formula & symmetry & system & theory & remark & dislocation line energy (core + elastic) [eV/Å] \\
\hline
AlP (aluminum phosphide) & F-43m, no. 216 & non-dissociated screw dislocation, Burgers vector 1/2⟨110⟩, line along ⟨110⟩, core structure: glide set, reconstructed with a double period, dipole array with cores 19 Å apart & HSE06 on r2SCAN geometries & not checked against measurements & 0.905 \\